SrCuSF (P4/nmm) by r²SCAN+rVV10 -> bulk modulus 78 GPa
Mg₂PdAg intermetallic (P4/mmm) by r²SCAN -> energy of formation -0.5 eV per atom
copper zinc gallium telluride CuZn₂GaTe₄ (I-42m) by r²SCAN -> volume 28 Å³ per atom
CsBiMgSe3 (P21/m) by r²SCANh -> energy of formation -1.1 eV per atom
(0001)-oriented Bi2Te3-type indium sesquitelluride surface by r²SCAN+rVV10 -> surface energy 0.2 J/m²
titanium gallium carbide Ti₃GaC₄ (Pm-3m) by r²SCAN -> bulk modulus 238 GPa
HfSi₂O₆ (C2/c) by r²SCAN -> electronic permittivity by r2SCAN 2.93
monoclinic Nb6C5 (C2/m), neutral C vacancy by r²SCAN -> change of the net moment by a vacancy 0.00 μB
Ba₂₄Sc₂₃O₅₆(AsO₄) (Pm) by r²SCAN -> net moment 0.0 μB per atom
Rb2BaOsO6 (R-3) by r²SCAN -> volume 18 Å³ per atom
barium lutetium gold oxide Ba₂LuAuO₄ (P4/mmm) by HSE -> calculated band gap 2.8 eV
silver indium gallium selenide Ag₃InGa₂Se₆ (I-4) by HSE -> calculated least direct gap 1.26 eV, calculated band gap with spin-orbit coupling 1.20 eV